Within r2SCAN, Co2CuAl3 (P4/mmm, #123) (-0.75% biaxial strain in the (100) plane) is found to have a density of states within about 0.2 eV of the Fermi level of 0.376 states/eV per atom, an energy relative to the unstrained cell of 1.224 meV/atom and a mean in-plane stress, positive in tension of -2.238 GPa.